Simulation summary

V₃N₂ (space group R3̄c, rhombohedral)
functional: r²SCAN+DMFT at 600 K with no U on the anions, paramagnetic, from the conductivity under 0.5 eV
DMFT plasma energy from the partial conductivity sum rule with a cutoff of 0.5 eV: 4.03 eV